Calculated properties

Co$_{5}$Pd$_{3}$ (space group #160), (11$\bar{2}$0) surface, 6.5 Å thin film by MACE-MPA-0 (machine-learned potential) => γ$_{surf}$ 1.78 J/m²
AgCu8 (space group R-3), (10-11) surface, 3.8 Å film by GGA-PBEsol => density of states N(E) averaged over approximately E$_{F}$ ± 0.2 eV 0.322 states/eV per atom
beta-TaNO (space group P21/c), Co substituting for Ta, 1 in 8 by N12 (remark: doubtful: it includes the strain energy of another functional's geometry) => substitution energy E$_{sub}$ 7.66 eV
MoS$_{2}$Te$_{2}$Zr (space group #156), neutral S vacancy (V$_{S}$) (next to 3 Mo), 24 atoms/cell by r²SCAN-L => density of states N(E) averaged over approximately E$_{F}$ ± 0.4 eV 0.537 states/eV per atom
NiB (space group I41/amd), (110) surface, 4.1 Å film by HSEsol => work function Φ 5.53 eV
CoNiPt$_{2}$ (space group #166), (10$\bar{1}$0) surface, 7.7 Å thin film by r²SCAN => theoretical energy gap 0.00 eV
LaNiO$_{3}$ (space group #167), substitutional vanadium impurity at the La site, 1/8 substitution by GGA-PBEsol (remark: doubtful) => density of states N(E) averaged over approximately E$_{F}$ ± 0.4 eV 0.419 states/eV per atom, net spin magnetic moment per cell 0.000 μB, largest atomic spin magnetic moment 0.000 μB, spin polarisation near the Fermi level -7.64 %
La4Sn3PbO4 (space group I4mm) by rev-vdW-DF2 => theoretical energy gap 0.00 eV
InPSr (space group #129), (100) surface, 4.3 Å thin film by r²SCAN => ionization energy 3.61 eV
CaCuGe$_{2}$Pt (space group #119) by r²SCAN+SOC => density of states N(E) averaged over approximately E$_{F}$ ± 0.4 eV 0.423 states/eV per atom
InLaMgZn$_{2}$ (space group #119), neutral Mg antisite on the Zn site (Mg$_{Zn}$), 25 atoms/cell by HSE => density of states N(E) averaged over approximately E$_{F}$ ± 0.4 eV 0.447 states/eV per atom
ordered Sn$_{0.5}$Ge$_{0.5}$Te (space group #6), neutral Te vacancy (V$_{Te}$) (site 4 of 4), 32 atoms/cell by GGA-PBEsol => theoretical ε(lowest unoccupied) − ε(highest occupied) 0.000 eV
Pd$_{4}$PtZr (space group #216) by DFT-LDA => formation enthalpy -0.44 eV atom⁻¹
Bi$_{2}$Ca$_{2}$CsRb (space group #99), neutral Rb vacancy (V$_{Rb}$), 24 atoms/cell by GGA-PBEsol (remark: doubtful) => net spin magnetic moment per cell 0.481 μB, largest atomic spin magnetic moment 0.039 μB
AsP (space group #10), freestanding sheet, 3-layer slab by PBEsol+D3(BJ) => density of states N(E) averaged over approximately E$_{F}$ ± 0.2 eV 0.190 states/eV per atom
Hf$_{2}$RuZn (space group #123), (110) surface, 9.1 Å thin film by r²SCAN+SOC => γ$_{surf}$ 1.95 J/m²
CNb$_{2}$SSe (space group #156) by TM => density of states N(E) averaged over approximately E$_{F}$ ± 0.4 eV 0.270 states/eV per atom
CuO$_{5}$Ti$_{2}$ (space group #15), neutral Cu vacancy (V$_{Cu}$), 32 atoms/cell by GGA-PBEsol => net spin magnetic moment per cell 1 μB, largest atomic spin magnetic moment 0.629 μB
Pt5S2Se6Te2 (space group Cm) by rVV10 => density of states N(E) averaged over approximately E$_{F}$ ± 0.4 eV 0.307 states/eV per atom
CrIn$_{2}$MnO$_{6}$ (space group #1), substitutional N impurity at the O site (N$_{O}$) (site 4 of 6), 1/18 substitution by r²SCAN => net spin magnetic moment per cell 20 μB, largest atomic spin magnetic moment 3.491 μB
CdAt3 (space group C2) by DD-r²SCANH => theoretical largest eigenvalue gap in the neighborhood of the Fermi level 2.782 eV, theoretical ε(lowest unoccupied) − ε(highest occupied) 2.782 eV
InN$_{2}$SbTi$_{4}$ (space group #187) by GGA-PBEsol => V/N 14.2 Å³/atom
Mo$_{2}$STe$_{7}$V$_{2}$ (space group #156), substitutional Ta impurity at the vanadium site (Ta$_{V}$) (6-fold site), 1/6 substitution by HSE (remark: doubtful: it includes the strain energy of another functional's geometry) => substitution energy E$_{sub}$ -0.05 eV
C$_{3}$GeSi$_{3}$Sn (space group #156), neutral Si antisite on the Ge site (Si$_{Ge}$) (site 1 of 2), 48 atoms/cell by HSE12s => density of states N(E) averaged over approximately E$_{F}$ ± 0.4 eV 0.097 states/eV per atom
beta-BMo (space group #63), substitutional Au impurity at the Mo site (Au$_{Mo}$), x_Au = 12.5% by r²SCAN => density of states N(E) averaged over approximately E$_{F}$ ± 0.4 eV 0.408 states/eV per atom
Cd$_{4}$HgTe$_{6}$Zn (space group #8), neutral Te vacancy (V$_{Te}$) (site 1 of 6), 36 atoms/cell by HSE => theoretical largest eigenvalue gap in the neighborhood of the Fermi level 1.482 eV, theoretical ε(lowest unoccupied) − ε(highest occupied) 1.482 eV
triclinic La$_{2}$O$_{9}$W$_{2}$, substitutional Cd impurity at the La site (Cd$_{La}$) (site 2 of 2), 1/4 substitution by HSE => theoretical largest eigenvalue gap in the neighborhood of the Fermi level 2.227 eV, theoretical ε(lowest unoccupied) − ε(highest occupied) 2.081 eV, net spin magnetic moment per cell 1 μB, largest atomic spin magnetic moment 0.483 μB
Ga$_{2}$Pd$_{7}$Sc (space group #139), substitutional Li impurity at the Pd site (Li$_{Pd}$) (4-fold site), x_Li = 7.14% by rSCAN => density of states N(E) averaged over approximately E$_{F}$ ± 0.4 eV 0.255 states/eV per atom
CaZn$_{6}$Zr$_{2}$ (space group #191), neutral Zn vacancy (V$_{Zn}$), 27 atoms/cell by vdW-DF3-opt2 => density of states N(E) averaged over approximately E$_{F}$ ± 0.4 eV 0.699 states/eV per atom
Ni$_{8}$W (space group #139), (001) surface, 3.5 Å thin film by WC => work function Φ 4.62 eV
AlBaCuSi$_{2}$ (space group #119), substitutional Sn impurity at the Si site (Sn$_{Si}$), 1/10 substitution by optB88-vdW => density of states N(E) averaged over approximately E$_{F}$ ± 0.4 eV 0.268 states/eV per atom
BiO$_{6}$ScSr$_{2}$ (space group #14), (010) surface, 5.8 Å thin film by GGA-PBEsol => γ$_{surf}$ 1.10 J/m²